| compound | symmetry | case | functional | γ_surf [J m-2] |
|---|---|---|---|---|
| La5Ge4 | Pnma, #62 | (001)-oriented surface | r2SCAN+rVV10 | 0.99 |